{"compound": "Tc₄Os₃Al", "space_group": "C2/m, No. 12", "system": "non-spin-polarized", "method": "r²SCAN", "calculated band gap [eV]": 0.0}
{"compound": "Mg2NbN3", "space_group": "Cc", "method": "DD-r2SCANH with spin-orbit coupling", "calculated band gap [eV]": 2.7}